{"compound": "trigonal Ca2BaF6", "space_group": "P-3m1", "system": "(10-10) surface, thickness t = 14.0 Å", "method": "GGA-PBEsol", "mean distance to the nearest neighbour [Å]": 2.308, "distance between the film's outermost nuclei [Å]": 13.29, "shortest distance between two atoms [Å]": 2.091}
{"compound": "γ-CuCl", "experiment": "longitudinal speed of sound 3.512 km/s (zincblende, Hill average from single-crystal stiffnesses, ultrasonic pulse), transverse speed of sound 1.456 km/s (zincblende, Hill average from single-crystal stiffnesses, ultrasonic pulse), Debye temperature 240 K (sphalerite, 300 K)", "method": "r2SCAN meta-GGA", "longitudinal speed of sound in a polycrystal [km/s]": 4.023, "transverse speed of sound in a polycrystal [km/s]": 1.469, "elastic Debye temperature [K]": 185.4}
{"compound": "cubic Ag2O", "space_group": "Pn-3m", "experiment": "band gap 1.2 eV (approximate value)", "method": "PBE+D3(BJ)", "remark": "doubtful: so small a gap may close between the k-points", "calculated band gap [eV]": 0.04}
{"compound": "lonsdaleite (C)", "space_group": "P63/mmc", "system": "(0001) surface, 18.7 Å film, hydrogen-capped", "method": "GGA-PBE", "electron affinity [eV]": 0.84}